Simulation summary

extra F atom at the dangling bond of a C atom bound to three Si atoms near the interface of SiO₂ on the (0001) and (000-1) faces of 4H-SiC, distance from interface 2 0.9 Å, within 4H-SiC, (0001̄) C-face in contact with SiO₂ | HSE06 hybrid DFT (remark: one site in one model; the site was built around H, so may be tight; a lower structure may be missing; not checked against measurements) | binding energy (positive if bound) relative to interstitial F 7.3 Å into the 4H-SiC (Fermi level at the VBM of 4H-SiC): 3.59 eV | binding energy (positive if bound) relative to interstitial F 7.3 Å into the 4H-SiC (Fermi level at mid-gap of 4H-SiC): 4.22 eV | binding energy (positive if bound) relative to interstitial F 7.3 Å into the 4H-SiC (Fermi level at the CBM of 4H-SiC): 1.36 eV